Computed values

| Crystal | Symmetry | Functional | Volume [Å³ per atom] |
|---|---|---|---|
| CsK2LiGe3Si | Pnma | r2SCAN | 31 |
| GdB2C | Pmma | r2SCAN | 12 |
| Tl4O(CO3) | Cm, #8 | r2SCAN | 22 |
| NbCo2CdP3 | P3m1, #156 | r²SCAN+rVV10 | 14 |